{"compound": "AlH(CH3)2F(ads) → AlH(CH3)2(ads) + F(ads) on Al-terminated RuAl(100)", "method": "rev-vdW-DF2", "remark": "this method puts whole depositions too far uphill", "energy change of the surface reaction, each species adsorbed on its own [eV]": 0.28}
{"compound": "planar-constrained hexagonal h-GaN with 25% of the cations replaced by Zn and 12.5% by Nb", "system": "stress-free, one quasi-random Ga30Zn12Nb6N48 cell", "method": "LDA", "remark": "not checked against measurements", "energy referenced to the wurtzite polymorph [meV per formula unit]": 266.4}
{"compound": "nickel monoaluminide (NiAl)", "space_group": "Pm-3m, No. 221", "system": "freestanding [111]-oriented nanowire, 0.65 nm in diameter,, 14 atoms per repeat, as Al7Ni7", "method": "r2SCAN", "density of states at the Fermi level [states/(eV atom)]": 0.509}
{"compound": "LuAgPb", "space_group": "P-62m, No. 189", "system": "r2SCAN structure", "method": "r2SCAN", "average Fermi velocity [×10⁵ m/s]": 4.57}
{"compound": "the gas-phase dissociative ionization e⁻ + Hf(OMe)4(OH2) → Hf(OMe)4 + H2O⁺ + 2 e⁻", "method": "ωB97M-V//ωB97X-D3(BJ)", "remark": "not checked against measurements", "thermochemical threshold at 0 K [eV]": 12.91}
{"compound": "gas-phase dissociative electron attachment e⁻ + As(tBu) → As + tBu⁻", "method": "PBE0-D3(BJ)//ωB97X-D3(BJ)", "remark": "not checked against measurements", "thermochemical threshold at 0 K [eV]": 2.27}
{"compound": "Si(100)-(2×1), with one H on each dimer atom", "system": "reaction PH2(tBu) → PH(tBu)* + H* (opening one of the surface's Si-Si bonds; PH2(tBu) = (tert-butyl)phosphine), 1.18 nm² cell, gas at 10 Pa", "method": "transition-state theory on rev-vdW-DF2//r2SCAN+rVV10", "remark": "this method missed its lab check on sticking probabilities; the product can fall back, so it assumes a further step that takes 1 s", "log10 of the net turnover frequency in s⁻¹ at 150 °C, neglecting competing reactions": -9.5, "log10 of the net turnover frequency in s⁻¹ at 250 °C, neglecting competing reactions": -8.8, "log10 of the net turnover frequency in s⁻¹ at 350 °C, neglecting competing reactions": -9.5, "log10 of the net turnover frequency in s⁻¹ at 450 °C, neglecting competing reactions": -9.9}
{"compound": "gas-phase reaction Zn(iPr-amd)(C2H5) → ZnH(iPr-amd) + C2H4", "system": "iPr-amd: N,N'-diisopropylacetamidinate", "method": "optB88-vdW//PBE0-D3(BJ)", "remark": "the same calculation in ωB97M-V missed its lab check on main-group barriers", "ΔH‡(298 K), single step [kJ mol⁻¹]": 176.3}
{"compound": "IGZO (InGaZnO4)", "space_group": "P2/m, No. 10", "system": "oxygen–gallium divacancy (V_O–V_Ga), Ga and Zn ordered in rows, charge 0, spin 1/2, on the O site with 2 Ga and 2 Zn at a mean 1.99 Å, about C1 symmetry, nucleus: Zn with 4 O at 1.96 to 1.99 Å, 1.99 Å from the atom with the most spin", "method": "HSE06", "remark": "the isotropic part lacks core polarization", "zinc-67 hyperfine interaction along the principal axis of weakest coupling [MHz]": -14.8, "principal component of A(⁶⁷Zn) with the second-largest absolute value [MHz]": -15.4, "principal component of A(⁶⁷Zn) with the largest absolute value [MHz]": -18.9}
{"compound": "a-HfO2 with a surface OH coverage of 6.7 per nm²", "system": "(cyclopentadienyl)tris(dimethylamido)hafnium adsorbed on a full inhibitor layer of benzenethiol (bound by PhSH + OH* → C6H5S* + H2O; 4.2 per nm²), less one molecule per cell,, 1.19 nm² cell, gas at 10 Pa", "method": "transition-state theory on rev-vdW-DF2//r2SCAN+rVV10", "remark": "not checked against measurements; one patch of a glass that a learned potential made; with estimated vibrations", "log10 of the equilibrium fractional coverage by the intact molecule at 250 °C, ignoring reactions": -8.8}
{"compound": "O interstitial in an amorphous In-Ga mixed oxide (In:Ga = 3:1 by moles of metal)", "system": "at a site where it rests at charge 0 as a peroxide ion, with O bonded to Ga at 1.95 Å, In at 2.22 Å, and O bonded to Ga at 1.93 Å, In at 2.33 Å", "method": "HSE06 (relaxed in HSE06)", "remark": "a learned potential made the glass; not checked against measurements, and a related check on crystals missed; one site in one model", "(−/0) level's depth below the conduction band minimum [eV]": 0.08, "(2−/−) level's depth below the conduction band minimum [eV]": 0.92, "(2−/0) level relative to the valence band maximum [eV]": 1.81, "(−/0) level relative to the valence band maximum [eV]": 2.22, "(2−/−) level relative to the valence band maximum [eV]": 1.39}
{"compound": "molybdenum interstitial in amorphous Si4O5N2", "system": "mean over cells' lowest sites", "method": "DD-PBE0 on r2SCAN geometries", "remark": "not checked against measurements; a learned potential made the glass", "(2+/3+) level relative to the valence band maximum [eV]": 1.34, "(0/2+) level relative to the valence band maximum [eV]": 3.36}
{"compound": "θ-CuAl2", "space_group": "I4/mcm", "system": "Rh on Al's site", "method": "RPBE", "remark": "not checked against measurements", "trace of the relaxation volume tensor [Å³]": -5.2, "rate of change of formation energy with (001) in-plane biaxial tensile strain [meV/%]": -33, "strain derivative of the defect formation energy under uniaxial tension along [100] [meV/%]": -10}
{"compound": "TS2 for Ge–Si cleavage in Ge(SiH3)3-SiH3 (SiGe cluster model) by F⁻ in water", "system": "3 further explicit waters, etchant at 1 mol/L, direct path with no adduct; at this point: Ge-O forms and H transfer", "method": "ωB97M-V/SMD//B3LYP-D4", "intrinsic atomic orbital (IAO) charge on the Ge center [e]": 0.33, "IAO atomic charge on the departing Si atom [e]": -0.05, "Wiberg index for the partially formed Ge-O bond": 0.29}
{"compound": "Ga2O3 in the amorphous state", "system": "O atom (bonded to 3 Ga; 2.88 Å from the defect) at an O vacancy (charge 0; the missing O was bonded to 3 Ga; nearest metals Ga at 1.5 Å, Ga at 1.6 Å, Ga at 2.2 Å, Ga at 3.4 Å and Ga at 3.5 Å)", "method": "r2SCAN", "remark": "not checked against measurements; a learned potential made the glass; with the core hole its sign may differ", "initial-state O 1s core-level binding energy shift relative to the O average in the defect-free film [eV]": 0.12, "initial-state contribution to the O 1s binding energy shift, referenced to the same atom with no defect present [eV]": -0.40}
{"compound": "anatase-type TiO2 containing 1 interstitial H and 1 Ti-site B for every 8 formula units", "system": "lowest arrangement found, stress-free, space group P1, the ideal anatase cell's axes a ≤ b, single domain at 0 K and fixed strain", "method": "r2SCAN+rVV10 with PBEsol's Born charges and ε∞", "remark": "this method missed its lab check; the cell is polar, so this may be a frozen ferroelectric's response", "b-axis large-signal dielectric constant κ for a ±1 MV/cm field swing": 50.0, "induced polarization ΔP_b at 1 MV/cm (E ∥ b, polarity with the weaker response) [μC/cm2]": 4.19, "energy-storage density W at E = 1 MV/cm (E ∥ b, stiffer polarity) [J/cm³]": 2.07, "induced polarization along b at 1 MV/cm for the field polarity with the larger response [μC/cm2]": 4.48, "stored energy density U under an electric field of 1 MV/cm in the more polarizable sense along b [J/cm³]": 2.26}
{"compound": "hydroxylated monoclinic ZrO2(-111), with 4.5 bridging OH per nm²", "system": "inhibitor layer of pyridine (bound by pyridine → pyridine*), 1.33 nm² cell, 0.8 molecules per nm²", "method": "transition-state theory on rev-vdW-DF2//r2SCAN+rVV10", "remark": "r2SCAN+rVV10 missed its lab check on layers' densities and losses; this layer may not form", "log10[k_des,mol (s⁻¹)] at 150 °C": 6.0, "log10[k_des,mol (s⁻¹)] at 250 °C": 8.1, "log10[k_des,mol (s⁻¹)] at 350 °C": 9.5, "log10[k_des,mol (s⁻¹)] at 450 °C": 10.5}
{"compound": "Y–O bond cleavage in Y(OH)2(H2O)-OY(OH)2(H2O) (a cluster model of Y2O3) by H2O2 in aqueous solution with the reagent's O–O bond left intact", "system": "3 further explicit waters, etchant at 1 mol/L, a path on which the metal first binds the new group", "method": "r2SCAN-D4/SMD//B3LYP-D4", "remark": "this method missed its lab check; includes the metal's uptake of water; the metal may hold too few waters; forms with a further bridge, which can be much lower, were left out", "free energy of the product complex with respect to the isolated reactants at 25 °C [kJ mol⁻¹]": -62.3}
{"compound": "a-TiO2 with a surface OH coverage of 4.1 per nm²", "system": "reaction [C2H3O2]* + MoO2Cl2 → Cl* + [C2H3O2]MoO2Cl* at a full inhibitor layer of acetic acid (bound by AcOH + OH* → C2H3O2* + H2O; 4.1 per nm²), less one molecule per cell,, 1.46 nm² cell, gas at 10 Pa", "method": "transition-state theory on rev-vdW-DF2//r2SCAN+rVV10", "remark": "not checked against measurements; from a constrained structure, not a true saddle; one patch of a glass that a learned potential made; with estimated vibrations", "lg(k/s⁻¹) for the reaction starting from the adsorbed state, 400 °C": 8.6}
{"compound": "W (110), bare", "system": "reaction HfCp(NMe2)3 → C11H22HfN3* + H* (by C-H scission; HfCp(NMe2)3 = (cyclopentadienyl)tris(dimethylamido)hafnium) at a full inhibitor layer of methanesulfonic acid (bound by MeSO3H → CH3SO3* + ½ H2; 6.1 per nm²), 1.48 nm² cell, gas at 10 Pa", "method": "transition-state theory on rev-vdW-DF2//r2SCAN+rVV10", "remark": "not checked against measurements; a product has no bond to the surface, and might desorb; an inhibitor lifts off the surface, over an unknown barrier; an unconfirmed saddle; includes a rearrangement of the surface; the inhibitors move aside, over an unknown barrier; with estimated vibrations", "log10 of the backward rate constant (s⁻¹) at 250 °C": 5.3}
{"compound": "amorphous WO3 slab with a surface OH density of 4.1 per nm², modeling the native oxide on tungsten", "system": "reaction O-H* + MoCl5 → O-MoCl4* + HCl at a full inhibitor layer of (dimethylamino)trimethylsilane (bound by SiMe3(NMe2) + H* → SiC3H9* + C2H7N; 2.7 per nm²), 1.46 nm² cell", "method": "r2SCAN+rVV10", "remark": "not checked against measurements; from a constrained structure, not a true saddle; may be too low, as electrons probably enter the slab's coarsely sampled conduction band; one patch of a glass that a learned potential made; the true top may be higher", "energy of the transition state with respect to the separated reactants [eV]": 2.00, "activation energy from the adsorbed state [eV]": 2.48, "ΔE_TS, inhibited minus uninhibited surface, each at its best site [eV]": 2.20}
{"compound": "gaseous IrF2Cl⁺", "system": "quartet, cation of: chlorodifluoroiridium", "method": "r2SCAN-D4//ωB97X-D3(BJ)", "remark": "a ground state's spin is unsure", "ΔE_el(quartet → doublet) [eV]": 0.14}
{"compound": "electron-induced dipolar dissociation of gaseous Mo(OH)3 into Mo(OH)2⁺ and OH⁻", "method": "ωB97M-V//ωB97X-D3(BJ)", "remark": "not checked against measurements", "thermochemical threshold at 0 K [eV]": 9.80}
{"compound": "the reaction NH3* → NH2* + H* on Al/Co-terminated CoAl(110)", "method": "rev-vdW-DF2", "remark": "not checked against measurements", "energy change of the surface reaction, each species adsorbed on its own [eV]": -0.41}
{"compound": "bare Al(111)", "system": "band of the Al-Cl stretch of Cl bonded to Al (one mode per cell) at the reacting site after the step MoOCl4 → MoOCl3* + Cl*, 1.1 nm² cell", "method": "PBEsol", "remark": "not checked against measurements; the product may have lower forms", "per-cell infrared absorption intensity for light polarized normal to the surface [km/mol]": 6.8}
{"compound": "bcc W(110) under a thin melt-quenched Ta layer", "system": "layer of 28 atoms per nm², mean of 2 samples, 114 Å² surface cell", "method": "r2SCAN", "remark": "a learned potential made the layer; the samples are probably one ordered structure", "avg. W-Ta bond length, deposit–substrate [Å]": 3.01}
{"compound": "defective BaTiO3 in the perovskite structure with 1 Ba vacancy and 2 Ti-site Nb per 8 f.u.", "system": "lowest arrangement found, stress-free, space group Cm", "method": "DD-PBE0 on r2SCAN+rVV10 geometries", "remark": "not checked against measurements", "computed band-gap energy [eV]": 3.37}
{"compound": "O-site N in amorphous Ga-Zn mixed oxide ([Ga]:[Zn] = 1:2)", "system": "at an O site originally bonded to Zn at 1.96 Å, Zn at 1.97 Å, Zn at 1.99 Å, Zn at 2.00 Å", "method": "r2SCAN", "remark": "a learned potential made the glass; not checked against measurements, and a related check on crystals missed; the RPA puts such levels lower in energy; one site in one model", "(−/+) level's depth below the conduction band minimum [eV]": 1.21}
{"compound": "a-In–Ga–Zn–O with cation ratio In:Ga:Zn = 1:1:2", "system": "O atom (bonded to 1 In, 1 Ga and 1 Zn at 1.91 to 2.17 Å), defect-free, quenched sample 4", "method": "r2SCAN with semicore states", "remark": "such values missed their lab check; a learned potential made the glass; the sign means little, as η is near 1", "¹⁷O NMR quadrupolar coupling parameter C_Q [MHz]": -2.14}
{"compound": "adlayer of ZrCp on Si-terminated ZrSi2(021) (axes c < a < b)", "system": "1.53 nm² cell", "method": "rev-vdW-DF2", "remark": "lies above a mixture of thinner and denser layers in rev-vdW-DF2", "eΦ at an adsorbate coverage of 4.6 per nm² [eV]": 3.45, "mean net charge per adsorbate from Bader analysis, coverage 4.6 per nm² [e]": 0.57}
{"compound": "polar Pca2₁ phase of HfO2 with 3.12 cat.% Mg and compensating vacancies on 1.56% of O sites", "system": "(111) film at 0% biaxial strain, one quasi-random Hf31MgO63 cell, uniform polarization reversal with the polar and spacer layers swapping roles", "method": "r2SCAN", "remark": "not checked against measurements", "end-point energy difference of the switching path (final minus initial) at fixed dopant arrangement [meV per formula unit]": 17.7, "spontaneous polarization P_s (half the switched charge along c) [μC/cm2]": 49.0}
{"compound": "vanadium (V)", "space_group": "Im-3m, No. 229", "system": "glide on (110) with slip vector 1/2[1-11], under 2% compressive biaxial strain in the plane", "method": "LDA on r2SCAN geometries", "remark": "not checked against measurements", "unstable stacking fault energy γ_usf with relaxation only normal to the slip plane [mJ/m²]": 735}